[r2SCAN+rVV10] C2H6 adsorbate on a clean MgO(100) substrate, coverage 0.71 per nm², intact: shortest nonbonded H···Mg distance between adsorbate H and surface Mg = 2.56 Å, largest change in carbon-hydrogen bond length on adsorption = 0.004 Å, maximum adsorption-induced C–C bond length change = 0.000 Å
[optB88-vdW//rev-vdW-DF2] copper (111) surface with adsorbed N(CH3)3, 0.9 nm² cell: integral adsorption energy per adsorbate at 1.1 nm⁻² (negative if bound) = -0.92 eV, integral adsorption energy per adsorbate at 2.2 nm⁻² (negative if bound) = -0.80 eV
[CCSD(T)//ωB97X-D3(BJ)] gas-phase electron-impact dissociative ionization e + Mo(CO)2(PH3) → Mo(CO)(PH3)⁺ + CO + 2e (remark: not checked against measurements; a large triples correction): 0 K thermochemical limit for the reaction = 8.33 eV
[r2SCAN-D4//ωB97X-D3(BJ)] gaseous IrCl(CO), name: carbonylchloroiridium (remark: not checked against measurements): first vertical ionization energy = 9.66 eV, adiabatic ionization energy (AIE) = 9.15 eV, electron affinity at the fixed neutral geometry = 3.08 eV, adiabatic electron affinity (EA_a) = 3.26 eV, vertical electron detachment energy of the anion = 3.33 eV
[r2SCAN] amorphous In2O3, O atom (bonded to 3 In at 2.03 to 2.13 Å) (the 3rd highest in coupling of 3 such), defect-free, quenched sample 4 (remark: such values missed their lab check; a learned potential made the glass): nuclear quadrupole coupling constant C_Q of ¹⁷O = 3.66 MHz, asymmetry parameter η of the electric field gradient tensor = 0.31
[r2SCAN+rVV10//rev-vdW-DF2] reaction Ir(EtCp)* + H* → Ir* + EtCpH* on Al/Ir-terminated IrAl(110), EtCpH: 1-ethylcyclopentadiene (remark: the same calculation in rev-vdW-DF2 missed its lab check; a much lower path may exist; DFT didn't follow the whole path): activation barrier with respect to the separately adsorbed reactants = 2.30 eV
[PBE0-D3(BJ)] gaseous HfH (remark: spin-orbit coupling is treated only roughly): distance from the central Hf to the ligand H atom = 1.816 Å, IAO partial charge of the central Hf atom = 0.33 e, q_Bader(Hf), central atom = 0.56 e
[r2SCAN] alpha-quartz silicon(IV) oxide, complex formed by a sulfur-on-oxygen substitution and an oxygen-site vacancy (S(O)–V(O)), net spin 1 μB at charge -1 and 0 μB at charge -2, in a metastable form at charge -1 (remark: the same atoms are lower as another defect; it has rearranged away from the named sites; one vibration describes it poorly; such barriers missed their lab check, and real ones can be far lower): ΔE_b for electron capture, q = -1 (classical, from potential energy curves along the configuration coordinate) = 0.75 eV
[scalar-relativistic r2SCAN] Br + Br system (two neutral atoms in free space), lowest electronic state found, the interaction energy over the bare nuclei's repulsion (remark: not checked against measurements): screening function φ(0.7 Å) = 0.0244, screening function φ(0.8 Å) = 0.0167, screening function φ(0.9 Å) = 0.0120, screening function φ(1 Å) = 0.00872, screening function φ(1.1 Å) = 0.00635, screening function φ(1.2 Å) = 0.00456
[r2SCAN+rVV10] tetragonal HfO2:Si (P42/nmc, Si at 6.25% of cations), clamped to the polar phase's (111) plane at +2% biaxial strain, in its own lowest orientation, one quasi-random Hf30Si2O64 cell (remark: this method missed its lab check; the tetragonal cell is distorted, and is tetragonal only on average): orientationally averaged static dielectric constant, clamped cell = 27.0, out-of-plane static dielectric constant (constant strain, fourfold axis ~55° from the surface normal) = 26.8, smallest principal component of the clamped static dielectric tensor = 20.5, median principal value of the static relative permittivity tensor, constant strain = 29.0, largest principal static dielectric constant at fixed strain = 31.6
[B2GP-PLYP-D3(BJ)//ωB97X-D3(BJ)] reaction Hf(NCO)3(g) + e⁻ → Hf(NCO)2⁺(g) + NCO⁻(g) + e⁻ (remark: not checked against measurements): 0 K thermochemical limit for the reaction = 8.92 eV
[scalar-relativistic ωB97M-V] single gas-phase pair of neutral S and Ni atoms, lowest electronic state found, classical scattering by the repulsive part of the potential, by centre-of-mass energy (remark: not checked against measurements): diffusion cross section at 100 eV = 2.85 Å², diffusion cross section at 300 eV = 1.75 Å², diffusion cross section at 1000 eV = 0.921 Å², diffusion cross section at 3000 eV = 0.434 Å²